- C49 HfSi2 [Cmcm]: DFT-r2SCAN formation enthalpy -0.56 eV per atom
- GeSb2Se4 [R3m]: r2SCAN+rVV10 crystallographic density Dx 5.78 g/cm3, E_hull (compound itself excluded from the hull) 45 meV per atom, crystal binding energy relative to isolated atoms 3.15 eV per atom
- Li2O5Zn4 [Pnnm]: DFT-r2SCAN formation enthalpy -1.73 eV per atom
- Ge4SSe3 [R3m]: r2SCAN+rVV10 shear modulus 27 GPa, modulus of elasticity 66 GPa
- C3CsF15Hf6N6O2 [Cm]: r2SCANh net magnetization 0.00 μB/atom
- BeTa4Te4 [Pbam]: rev-vdW-DF2 calculated electronic band gap 0.00 eV
- HfN2Zr [R-3m]: r2SCAN with the coupling to phonons Sommerfeld constant γ from r2SCAN 5.47 mJ/(mol K²)
- BaHgMgSb2 [Pnma]: Boltzmann equation in r2SCAN+rVV10 average phonon broadening relative to mode frequency at 300 K from the BTE with the r2SCAN functional 9.39 %